(110)-oriented Hf2NiC surface in Cmcm, #63, slab thickness = 9.8 Å by WC -> theoretical energy band gap 0.00 eV